Computed values

compound, system, functional, remark, result
"otherwise clean Si(001)-2×1, with its top layer of Ge", "reaction AsH* → As* + H* (decomposition of an adsorbed fragment; the group's H moves to a surface Ge atom that is two bonds from its site) bridging the two atoms of one dimer (Ge and Ge), calculated in a cell of 2.36 square nanometers", r2SCAN+rVV10, -, "transition-state shift in the cell's outward dipole with respect to the surface before the reaction step -0.11 e Å; q_Hirshfeld(reacting Ge) at the TS 0.01 e; q_Hirshfeld(reacting As) at the TS -0.04 e; q_Hirshfeld(reacting H) at the TS -0.06 e; change in the cell's outward dipole (with the products adsorbed, from the surface before the step) -0.09 e Å"
unpassivated GaN(10-10) surface, "etch step (*Cl)2(*N)GaCl → the surface without it + GaCl3(g) (GaCl3 leaving; once the site has reacted with 3 Cl2), computational cell spanning 0.99 nm² in the surface plane", r2SCAN+rVV10, it's only for a move to another site; the saddle may be that of another motion, difference in outward supercell dipole between the transition state and the starting surface (TS minus surface) -0.24 e Å
(2×1) Si(100) with one hydrogen atom chemisorbed on each atom of the surface dimers, "etch step (*O)2(*SiH)SiF + HF(g) + H2O(g) → (*O)(*SiH)SiF2 + *OH + H2O(g) (HF breaking the Si-O back bond, with H2O as the proton's relay; O inserted in two of its back bonds), computational cell spanning 1.18 nm² in the surface plane", r2SCAN+rVV10, -, "shift in the out-of-plane dipole per cell relative to the pre-step surface (positive toward vacuum, after reaction and loss of any volatile product) 0.10 e Å"
α-cristobalite SiO2(101) with 4.9 Si-H per nm², "etch step (*O)3SiH + HF(g) → (*O)2SiHF + *OH (HF breaking the Si-O back bond), computational cell spanning 1.63 nm² in the surface plane", r2SCAN+rVV10, -, "Δμ_z per cell (surface with adsorbed products − initial surface, z pointing out of the surface) 0.03 e Å"